Crystal, Space group, Method, Remark, Result
Mg2Au3SbO6, "C2/m, #12", G0W0 with the Wannier-Mott model (from r2SCAN), with the binding by the Wannier-Mott model, lowest G₀W₀-BSE excitation energy at Q = 0 1.80 eV
Rb2MgHfO2F4, "P4/mmm, #123", G0W0 with the Bethe-Salpeter equation (from r2SCAN), -, lowest G₀W₀-BSE excitation energy at Q = 0 5.57 eV; computed exciton binding energy E_b accounted for in the optical band gap 1.31 eV
Li2MgBr4, "Fmmm, #69", G0W0 with the Bethe-Salpeter equation (from r2SCAN), -, lowest G₀W₀-BSE excitation energy at Q = 0 5.91 eV; computed exciton binding energy E_b accounted for in the optical band gap 0.90 eV
alpha-V2O5, Pmmn, G0W0 with the Bethe-Salpeter equation (from r2SCAN), -, lowest G₀W₀-BSE excitation energy at Q = 0 2.57 eV; computed exciton binding energy E_b accounted for in the optical band gap 1.13 eV
TlBaHfTaO6, "F-43m, #216", G0W0 with the Bethe-Salpeter equation (from r2SCAN), -, lowest G₀W₀-BSE excitation energy at Q = 0 3.60 eV; computed exciton binding energy E_b accounted for in the optical band gap 0.20 eV
ordered Hf0.5Zr0.5NI0.5Br0.5, "P21/m, #11", G0W0 with the Wannier-Mott model (from r2SCAN), -, lowest G₀W₀-BSE excitation energy at Q = 0 3.05 eV
B3 BeTe, -, G0W0 with the Wannier-Mott model (from r2SCAN), with the binding by the Wannier-Mott model, lowest G₀W₀-BSE excitation energy at Q = 0 5.01 eV
BaNb2O6, P-31m, G0W0 with the Bethe-Salpeter equation (from r2SCAN), -, lowest G₀W₀-BSE excitation energy at Q = 0 4.66 eV; computed exciton binding energy E_b accounted for in the optical band gap 0.98 eV